| compound | space group | theory | result |
|---|---|---|---|
| Gd2Mo4O15 | #2 | r2SCAN | stiffness coefficient c24 2.4 GPa; stiffness coefficient c25 -0.8 GPa; stiffness coefficient c26 -7.9 GPa; stiffness coefficient c34 1.9 GPa; stiffness coefficient c35 -4.0 GPa; stiffness coefficient c36 -1.2 GPa |
| Ge6Ir7Y4 | #229 | r2SCAN | σ_abs/V for a small spherical nanoparticle in water at λ = 400–700 nm 8.1 μm²/μm³; σ_abs/V for a small spherical nanoparticle in water at λ = 700–1350 nm 2.8 μm²/μm³ |
| AlGeV | #129 | r2SCAN | shear elastic modulus 64.2 GPa; Young's modulus 166 GPa; transverse contraction ratio 0.29; calculated density 5.43 g/cm^3; K 130 GPa; AU 1.4 |
| AgBr6Na2Tl | #146 | r2SCAN+rVV10 | calculated spin-orbit-corrected direct band-gap energy 0.73 eV |
| NaAsTeO6 | P-31c | r2SCAN | E_hull 0.0 meV/atom; E_coh 3.97 eV/atom; calculated density 4.78 g/cm^3; ΔHf (incl. SOC) -1.376 eV/atom |
| F6Rb3Y | #139 | HSE06 | calculated E_gap 7.00 eV |
| Ba2NdSbO6 | R-3 | r2SCAN | magnitude of CQ(Sb) 2.50 MHz; highest NQR transition frequency for Sb 0.751 MHz; Vzz(O) 6.27 ×10²¹ V/m²; electric field gradient asymmetry η at the oxygen nucleus 0.11; magnitude of CQ(O) 3.88 MHz; highest NQR transition frequency for O 1.16 MHz |
| ClFINp | #160 | r2SCAN+rVV10 | Js 0.44 T |